{"formula": "CaTiO3", "sg": "R-3", "xc": "DFT-r2SCAN", "electron effective mass [electron masses]": 2.82}
{"formula": "Pb4Mn4PAs3", "sg": "Pmm2", "xc": "DFT-r2SCAN", "magnetic moment [μB per atom]": 0.00}
{"formula": "C3 Ge2 Si5", "sg": "Imm2", "case": "+1% strain applied along the [001] axis", "xc": "DFT-PBE", "longest distance from C to its first shell of neighbours [Å]": 1.936, "mean transverse strain [%]": -0.239}
{"formula": "ordered GaTe0.5Se0.25S0.25", "case": "free-standing 2D crystal, uniaxial Δa/a0 = +2% at fixed transverse dimensions, with a the shortest lattice vector", "xc": "DFT-PBE", "remark": "doubtful", "ionization energy [eV]": 5.56}